Calculated properties

Q: What does HSE06 give for the (100) surface of Rh-Co-Ni compound Rh<sub>4</sub>CoNi<sub>5</sub> (C2/m, No. 12) (6.4 Å thick layer) (remark: doubtful: it includes the strain energy of another functional's geometry)?
A: The surface energy σ is 1.84 J/m^2.

Q: What does PBEsol give for the (11-20) surface of lanthanum gold silicide (LaAuSi) (P-6m2, No. 187) (10.8 Å thick layer)?
A: The surface energy σ is 1.36 J/m^2.

Q: What does PBEsol give for the (001) surface of hafnium titanium oxide (Hf<sub>2</sub>TiO<sub>6</sub>) (P4<sub>2</sub>/mnm, No. 136) (14.0 Å thick layer)?
A: The surface energy σ is 2.06 J/m^2.

Q: What does HSE06 give for the (11-20) surface of barium strontium telluride (BaSrTe<sub>2</sub>) (R3m, No. 160) (4.7 Å thick layer)?
A: The surface energy σ is 0.44 J/m^2.

Q: What does vdW-DF2 give for the (010) surface of Sc<sub>3</sub>AsSe<sub>2</sub> (C2/m, No. 12) (17.2 Å thick layer) (remark: doubtful: it includes the strain energy of another functional's geometry)?
A: The surface energy σ is 1.02 J/m^2.

Q: What does CHGNet 0.3.0 (machine-learned potential) give for the (11-20) surface of vanadium thallium fluoride (VTlF<sub>2</sub>) (R-3m, No. 166) (4.9 Å thick layer)?
A: The surface energy σ is 0.48 J/m^2.

Q: What does r2SCAN+SOC give for the (100) surface of TiMo8 (C2/m) (12.0 Å film) (remark: doubtful: it includes the strain energy of another functional's geometry)?
A: The surface energy σ is 3.24 J/m^2.

Q: What does MEAM (force field) give for the (110) surface of Mn-Co compound Mn<sub>3</sub>Co (Fm-3m, No. 225) (6.0 Å thick layer)?
A: The surface energy σ is 1.63 J/m^2.

Task: estimate the HISS result for the (110) surface of V-Rh compound V<sub>3</sub>Rh<sub>2</sub> (I4/mmm, No. 139) (8.3 Å thick layer) (remark: doubtful: it includes the strain energy of another functional's geometry).
Answer: surface energy σ 2.69 J/m^2

Task: estimate the MACE-MPA-0 (machine-learned potential) result for the (10-10) surface of Mg-Y-Ir-Pt compound Mg<sub>3</sub>Y<sub>3</sub>IrPt<sub>2</sub> (P-62m, No. 189) (12.6 Å thick layer).
Answer: surface energy σ 1.05 J/m^2

Task: estimate the r2SCAN+rVV10 result for the (100) surface of Sr<sub>3</sub>SiO (Pnma, No. 62) (7.1 Å thick layer).
Answer: surface energy σ 0.71 J/m^2

Q: What does PBEsol give for the (100) surface of PdTi2Ge2 (P4/mbm) (12.8 Å film)?
A: The surface energy σ is 1.95 J/m^2.

Q: What does r2SCAN+rVV10 give for the (100) surface of Ta4Mo3 (C2/m) (10.1 Å film) (remark: doubtful: it includes the strain energy of another functional's geometry)?
A: The surface energy σ is 3.34 J/m^2.

Task: estimate the r2SCAN result for the (11-20) surface of magnesium scandium manganese oxide (MgSc<sub>2</sub>MnO<sub>6</sub>) (R-3, No. 148) (7.9 Å thick layer).
Answer: surface energy σ 1.44 J/m^2

Q: What does GAM give for the (110) surface of Al2CO (I-42d) (4.7 Å film)?
A: The surface energy σ is 1.68 J/m^2.

Task: estimate the HISS result for the (010) surface of Cs<sub>2</sub>Cd<sub>2</sub>SPo<sub>2</sub> (C2/m, No. 12) (9.4 Å thick layer) (remark: doubtful: it includes the strain energy of another functional's geometry).
Answer: surface energy σ 0.26 J/m^2